Compound, Space group, System, Functional, Remark, Result
Ti₃SiC₂ (titanium silicon carbide), P6₃/mmc, "bound O–vacancy pair, with the vacancy on the Si site,, O next to 3 Ti, including the vacancy's formation, O taken from O2 gas, removed Si referred to the pure element", r2SCAN+rVV10 on rescaled r2SCAN geometries, not checked against measurements, solution energy (without zero-point energy) -2.00 eV; solution energy (with zero-point energy from r2SCAN) -1.97 eV
TaC (tantalum carbide), Fm3̄m, "bound Br–vacancy pair, with the vacancy on the C site,, Br next to 6 Ta and 12 C, including the vacancy's formation, Br taken from Br2 gas, removed C referred to the pure element", r2SCAN+rVV10 on rescaled r2SCAN geometries, not checked against measurements, solution energy (without zero-point energy) 5.25 eV; solution energy (with zero-point energy from r2SCAN) 5.28 eV
Ta₄N₃, I4/mmm, "bound H–vacancy pair, with the vacancy on the N site,, the lowest of the inequivalent N sites, H next to 6 Ta, including the vacancy's formation, H taken from H2 gas, removed N referred to the pure element", r2SCAN+rVV10 on rescaled r2SCAN geometries, not checked against measurements; a site further from the vacancy may bind it more, solution energy (without zero-point energy) 1.93 eV; solution energy (with zero-point energy from r2SCAN) 1.97 eV
ZrB₂ (zirconium diboride), P6/mmm, In replacing Zr, r2SCAN meta-GGA, not checked against measurements; may not be converged with the cell's size, solution energy (against bulk In and bulk Zr) 5.68 eV
SnO₂ with an amorphous structure, -, "one H2 molecule, at one cell's lowest site, centred 2.42 Å from the nearest atom of the undisturbed glass, closest contact H to O 2.08 Å", r2SCAN on r2SCAN+rVV10 geometries, "not checked against measurements; a learned potential made the glass; for the intact gas, which may also react with the glass", "solution energy (from the free gas, negative if bound) 0.22 eV"
Ta₄N₅, I4/m, Zn replacing Ta, RPBE on r2SCAN geometries, not checked against measurements, solution energy (against bulk Zn and bulk Ta) 2.79 eV
an extra Cr atom in hydrogenated amorphous silicon carbonitride (SiCN:H) with 39% H, -, "charge +3, Fermi level at mid-gap, mean over cells' lowest sites", r2SCAN+rVV10 on r2SCAN geometries, not checked against measurements; the glass is a bond-switching model; the glass settled further in some cells, solution energy (against bulk Cr) 5.98 eV; solution energy (against a free Cr atom) 2.23 eV
V₂N (divanadium nitride), P3̄1m, "F interstitial defect, most stable site, F next to 6 V and 8 N, F taken from HF with release of H2", PBEsol on rescaled r2SCAN geometries, not checked against measurements, solution energy (without zero-point energy) 2.73 eV; solution energy (with zero-point energy from r2SCAN) 2.67 eV
IrO₂ (iridium oxide), P4₂/mnm, In replacing Ir, r2SCAN meta-GGA, not checked against measurements, solution energy (against bulk In and bulk Ir) -1.47 eV
Ta5N6, P63/mcm, "Sn on Ta's site, the lowest of the inequivalent sites", PBEsol on r2SCAN geometries, not checked against measurements, solution energy (against bulk Sn and bulk Ta) 4.54 eV
an extra Sr atom in amorphous Ta2O5, -, "charge +2, Fermi level at mid-gap, mean over cells' lowest sites", PBEsol on r2SCAN geometries, not checked against measurements; a learned potential made the glass, solution energy (against bulk Sr) -5.69 eV; solution energy (against a free Sr atom) -7.50 eV
"Ta_i in CDO (SiCOH), CH3/Si = 2/3", -, "charge +1, Fermi level at mid-gap, mean over cells' lowest sites", PBEsol on r2SCAN geometries, not checked against measurements; the glass is a bond-switching model, solution energy (against bulk Ta) 3.94 eV; solution energy (against a free Ta atom) -4.99 eV